intermetallic Sc<sub>3</sub>Ir<sub>2</sub> (I4/mmm) by r²SCAN+rVV10, from the Fermi surface => average Drude plasma frequency 3.58 eV
TiV2O4 (Cmmm) by HSE06 => calculated minimum direct energy gap 1.38 eV
Heusler Rh<sub>2</sub>CuSn by G0W0@r²SCAN => G0W0 electron lifetime at 2 eV 7.2 fs, single-shot GW inelastic MFP of excited electrons at 2 eV 7.7 nm, single-shot GW inelastic MFP of excited electrons at 5 eV 1.6 nm, τ<sub>h</sub> at 2 eV (G₀W₀) 3.7 fs, inelastic mean free path (IMFP) of 2 eV holes from G₀W₀ 0.6 nm
Li<sub>5</sub>Ni<sub>2</sub>(PO<sub>4</sub>)<sub>3</sub> (P-1) by r²SCAN+U (remark: without scattering by spins) => κ<sub>L</sub> along a at 300 K (BTE, r2SCAN+U) 1.69 W m-1 K-1, b-axis κ<sub>L</sub> at 300 K from the phonon BTE with r2SCAN+U 1.76 W m-1 K-1, κ<sub>L</sub> along c at 300 K (r2SCAN+U, phonon BTE) 1.96 W m-1 K-1, r2SCAN+U Boltzmann-transport lattice thermal conductivity κ<sub>l</sub> along the highest-κ direction at 300 K 1.98 W m-1 K-1, r2SCAN+U BTE mean phonon thermal conductivity at 300 K neglecting phonon-isotope scattering 1.74 W m-1 K-1
magnesium gallium fluoride MgGaF<sub>5</sub> (C222<sub>1</sub>) by r²SCAN0, of the electrons alone, at long wavelengths => double refraction 0.018, optical refractive index 1.426
barium cerium nitride BaCeN<sub>2</sub> (P6<sub>3</sub>/mmc) by r²SCAN => bulk elastic modulus 114 GPa
Rb2Bi2O5 (P4/mmm), start: PBEsol by G0W0@PBEsol => inelastic lifetime τ of 2 eV electrons from PBEsol-based G0W0 2.9 fs, electron inelastic mean free path at 2 eV (G0W0 on top of PBEsol) 2.12 nm, quasihole lifetime at 2 eV from one-shot GW on top of PBEsol 3.8 fs, hole inelastic mean free path at 2 eV (G0W0 on top of PBEsol) 0.4 nm, electron inelastic mean free path at 5 eV (G0W0 on top of PBEsol) 1.5 nm
ZnAlSbTe (R3m) by a fit to the RPA's screening (on r²SCAN's bands) => range-separation parameter μ 1.15 Å⁻¹
hafnium telluride Hf<sub>5</sub>Te<sub>4</sub> (I4/m) by r²SCAN+rVV10 => average volume per atom 23.8 Å^3/atom
scandium tungsten oxide ScWO<sub>4</sub> (Cmmm) by r²SCAN+U => Λ<sub>50</sub> (r2SCAN+U phonon BTE, 300 K) 37.3 nm, four-phonon contribution to the total scattering rate of heat-carrying phonons at 300 K (BTE, r2SCAN+U) 5.0 %
HfIr3 (Pm-3m) by r²SCAN => rms electron velocity at the Fermi level 5.67 10⁵ m/s, plasma frequency for light polarized along a 5.95 eV, unscreened plasma frequency along b 5.95 eV, ħω_p,c 5.95 eV
Hf2Zn3 (Cmcm) by r²SCAN => formation energy -0.25 eV atom⁻¹
Sb<sub>2</sub>TeSe<sub>2</sub> (R-3m) by r²SCAN+rVV10 => net magnetization 0.00 μB/atom
strontium uranium oxide SrUO<sub>4</sub> (R-3m), temperature: 300, mass of: U, mass: 87.6 by Boltzmann equation in r²SCAN, with U's mass set to 87.6 => wave-like tunneling fraction of the lattice thermal conductivity at 300 K from the Boltzmann transport equation in r2SCAN with the mass of one element altered 2.75 %, four-phonon scattering fraction for heat-carrying modes at 300 K from the Boltzmann transport equation with r2SCAN and an altered atomic mass for one element 4.6 %, phonon MFP at 50% κ<sub>L</sub> accumulation at 300 K from the r2SCAN BTE with the atomic mass of one element modified 16.5 nm, lattice thermal conductivity along the a axis at 300 K from the Boltzmann transport equation in r2SCAN with the atomic mass of one element changed 8.73 W m-1 K-1, b-axis lattice thermal conductivity at 300 K (BTE, r2SCAN) with the atomic mass of one element changed 8.73 W m-1 K-1, κ<sub>L</sub> along c at 300 K (r2SCAN BTE, mass of one atomic species changed) 10.69 W m-1 K-1
scandium titanium nitride ScTi<sub>3</sub>N<sub>4</sub> (R-3m) by Meep, on r²SCAN => wire grid polarizer contrast ratio at 193 nm 29.1 dB, wire-grid polarizer transmittance at 193 nm 27 %
intermetallic WRu<sub>4</sub>Ga<sub>3</sub> (R-3m) by rev-vdW-DF2 => density 11.82 g/cm³, formation energy ΔE<sub>cp</sub> relative to the most competing phases -20 meV atom⁻¹, DOS at E<sub>F</sub> 0.33 per eV per atom
Sc2Zn3 (I4/mmm) by r²SCAN, from the Fermi surface => average Drude plasma frequency 3.87 eV
intermetallic Co<sub>3</sub>Pt<sub>8</sub> (C2/m) by r²SCAN => density 18.25 g/cm³, formation energy ΔE<sub>cp</sub> relative to the most competing phases 27 meV atom⁻¹, cohesive energy 5.53 eV atom⁻¹, DOS at E<sub>F</sub> 0.75 per eV per atom
ruarsite (RuAsS) (P21/c) by PBEsol, with the gap widened to HSE06's => electronic dielectric constant with a scissor shift to the HSE06 band gap 16.6, static dielectric constant with the band gap corrected to the HSE06 value 24.8
intermetallic Ba<sub>3</sub>Ag<sub>3</sub>In (Cmcm) by r²SCAN => formation energy -0.34 eV atom⁻¹
intermetallic MgAl<sub>7</sub> (Fm-3m) by r²SCAN => intermediate-to-maximum principal plasma frequency ratio 1, integrated solar absorptance A<sub>sol</sub> of an optically flat surface 12 %, light transmittance τ<sub>v</sub> of a layer of thickness 10 nm under daylight illumination 7.2 %, Q<sub>LSP</sub> (−ε′/ε″) at 555 nm 2.20, spectral reflectance at 555 nm 89 %, reflectance contrast between polarisations at 555 nm 0 points
tantalum iron arsenide TaFeAs (Pnma) by r²SCAN => formation energy -0.26 eV atom⁻¹
intermetallic MgAg<sub>5</sub> (P-62m) by r²SCAN => formation energy -0.08 eV atom⁻¹
vanadium oxide V<sub>2</sub>O<sub>5</sub> (P4/n) by r²SCAN => shear modulus of elasticity 31 GPa, Young's modulus of elasticity 69 GPa